| Formula | System | Functional | Remark | Energy of the proposed path's top less that on the clean surface, both relative to the gas [eV] |
|---|---|---|---|---|
| elementary step RhF$_6$* → F* + RhF$_5$* on an Si-terminated MnP-type RhSi(011) slab (lattice setting b < a < c) carrying 12.6 preadsorbed Si per nm² | 1.58 nm² cell | r2SCAN+rVV10//rev-vdW-DF2 | the same calculation in rev-vdW-DF2 missed its lab check on clean surfaces' barriers; the surface itself rearranges; the layer rearranges into a higher form than its reference, and a lower one may exist; the search may have missed a lower arrangement of the layer; no saddle was found on the path; the clean surface's value is doubtful; further bonds break past the saddle | -1.82 |